Ti3Ru2Pt (space group P4/mmm), (101) surface, 8.8 Å film; r2SCAN+rVV10+SOC; surface energy per unit area: 2.83 J/m^2
hexagonal Sc6Sn2Si (10-10) surface (space group P-62m), 19.9 Å film; r2SCAN; surface energy per unit area: 1.37 J/m^2
ZrCoSi (space group Pnma), (010) surface, 3.8 Å film; LDA (remark: doubtful: it includes the strain energy of another functional's geometry); surface energy per unit area: 2.66 J/m^2
orthorhombic nickel arsenic sulfide (010) surface (space group Pca21), 11.2 Å film; r2SCAN (remark: doubtful: a label or description may not fit the structure that was computed); surface energy per unit area: 0.70 J/m^2
hexagonal NaIBr2 (11-20) surface (space group P63/mmc), 6.9 Å film; LDA (remark: doubtful: it includes the strain energy of another functional's geometry); surface energy per unit area: 0.19 J/m^2
rhombohedral CuGePS (11-20) surface (space group R3m), 9.3 Å film; r2SCAN+rVV10+SOC (remark: doubtful: it includes the strain energy of another functional's geometry); surface energy per unit area: 0.86 J/m^2
monoclinic SrVO3 (010) surface (space group P21/m), 7.9 Å film; r2SCAN+D3(BJ)-ATM; surface energy per unit area: 0.83 J/m^2
tetragonal Rb2NiBr4Cl2 (101) surface (space group I4/mmm), 17.3 Å film; PBEsol; surface energy per unit area: 0.09 J/m^2
Ta2Ru5As (space group Pbam), (100) surface, 13.5 Å film; r2SCAN; surface energy per unit area: 2.71 J/m^2
hexagonal MgMoN2 (11-20) surface (space group P63/mmc), 4.3 Å film; LDA (remark: doubtful: it includes the strain energy of another functional's geometry); surface energy per unit area: 3.46 J/m^2
trigonal Co2Pd3Ni (11-20) surface (space group P3m1), 6.6 Å film; PBEsol; surface energy per unit area: 2.13 J/m^2
RaWF6 (space group R-3m), (11-20) surface, 11.4 Å film; PBEsol; surface energy per unit area: 0.19 J/m^2
tetragonal LaIrPtSi2 (100) surface (space group P4/nmm), 6.3 Å film; vdW-DF-cx (remark: doubtful: it includes the strain energy of another functional's geometry); surface energy per unit area: 1.95 J/m^2
orthorhombic CaHOF (100) surface (space group Pmn21), 7.0 Å film; PET-OMAD-S (machine-learned potential); surface energy per unit area: 0.75 J/m^2
NaNiO2 (space group Pmmn), (100) surface, 8.4 Å film; PET-OMat-S (machine-learned potential); surface energy per unit area: 1.57 J/m^2
tetragonal ditantalum silicide (100) surface (space group I4/mcm), 9.2 Å film; PBEsol; surface energy per unit area: 3.39 J/m^2